DFT results

Ti-site-substituted SrTiO$_3$ in the perovskite structure (1 Hf per 4 f.u.), (001) film at +2% biaxial strain, space group P1, pseudocubic axes a ≤ b | PBEsol (remark: not checked against measurements; for one orientation of the dopants) | length of lattice vector a 4.021 Å | cell length b 4.021 Å | c-axis lattice constant 3.887 Å | volume per formula unit 62.83 Å3 | mean interoctahedral B–X–B bond angle 164.6 °